DFT results

1. zinc-blende Si0.5Ge0.5 in F-43m, cubic, tin–fluorine complex (Sn(Ge)–F(i)), ordered alloy, q = -1, C3v: DFT-r2SCAN (remark: may depend on the cell's size and k-points) F–Si bond length at the defect 1.805 Å, net integrated spin magnetization 0 μB